## bulk GaN (P63mc) in which silicon occupies 6.25% of the nitrogen positions (impurity density 2.7×10²¹ cm⁻³), neutral impurities periodically arranged on sites of 3m symmetry, cell dimensions from r2SCAN for the undoped crystal
r²SCAN results
remark: not checked against measurements
interatomic distance from Si averaged over its first nearest neighbors (1NN): 2.187 angstrom
distance from Si to its closest neighboring atom: 2.183 angstrom
longest bond distance from Si to its first coordination shell: 2.188 angstrom
Si off-center displacement: 0.12 angstrom
mean radius R1 of the replaced atom's first coordination shell in the dopant-free host: 1.948 angstrom

## GaN (P63mc) with Si on 1.39% of the N sites (6.1×10²⁰ cm⁻³), periodic array of neutral dopants, at the undoped r2SCAN lattice, site symmetry 3m
r²SCAN results
remark: not checked against measurements
interatomic distance from Si averaged over its first nearest neighbors (1NN): 2.229 angstrom
distance from Si to its closest neighboring atom: 2.210 angstrom
longest bond distance from Si to its first coordination shell: 2.235 angstrom
Si off-center displacement: 0.04 angstrom
total magnetic moment per dopant: 1 μB
mean radius R1 of the replaced atom's first coordination shell in the dopant-free host: 1.948 angstrom